Computed values

crystal, symmetry, case, functional, remark, result, measured
CaLi₂Si₂O₆, #148, -, MACE-MPA-0 (machine-learned potential), -, shear modulus (Hill average) 12.70 GPa; Young's modulus (Hill average) 34.09 GPa; elastic constant C11 121.3 GPa; elastic constant C12 47.44 GPa; elastic constant C13 2.16 GPa; elastic constant C33 41.44 GPa, -
4H-SiC, P63mc, "+2.4% biaxial strain in the (0001) plane, other dimensions held", PET-OMat-S (machine-learned potential), -, "energy relative to the unstrained cell 20.69 meV/atom; mean in-plane stress, positive in tension 12.43 GPa", -
Bi₂Tl, #191, -, vdW-DF-cx, -, volume 32.0 Å³ per atom, -
SnHfS₂Se₂, #156, (0001) in-plane biaxial strain of +1%, GW (G₀W₀@PBE), -, calculated band gap 0.91 eV, -
Sn₂GeSi₂, #160, (0001) in-plane biaxial strain of +2%, DFT (LDA), -, "density of states within about 0.2 eV of the Fermi level 0.028 states/eV per atom; energy relative to the unstrained cell 9.251 meV/atom; mean in-plane stress, positive in tension 2.850 GPa", -
SiO2, P6422, -, DFT (r2SCAN), -, energy of formation -3.01 eV per atom, SiO2 (cristobalite): formation enthalpy -909.5 kJ/mol (298 K)
In2PAs, P-4m2, -, PBE+D3, doubtful: the gap is so narrow that the bands may be crossed or inverted, calculated band gap 0.11 eV, -
L11 CuNi, #166, -, DFT (PBEsol), doubtful, net moment 0.05 μB per atom, -